Computed values

Au adatom on a freestanding 1T-phase ZrS$_{2}$ monolayer | HSE06 (remark: depends on the cell's size; not checked against measurements) | binding energy of the free neutral atom to the sheet (positive if bound): 0.93 eV